Computed values

| crystal | space group | case | theory | E_vac − E_VBM [eV] | experiment |
|---|---|---|---|---|---|
| NaCaAsO4 | Pnma, no. 62 | (110) surface plane, outermost layer 2 O, subsurface AsO, from the bulk band edges | r2SCAN | 7.52 | - |
| Na3BS3 | C2/c, no. 15 | (11-1) surface plane, outermost layer S, subsurface Na, from the bulk band edges | r2SCAN | 5.05 | - |
| wurtzite ZnTe | P63mc | (21-30) surface, ending in ZnTe over ZnTe, from the bulk band edges | HSE06 | 5.56 | ZnTe (F-43m): ionisation energy = 5.79 eV |
| barite-type BaBeF4 | - | (100) surface plane, outermost layer Ba, subsurface F, from the bulk band edges | r2SCAN | 7.22 | - |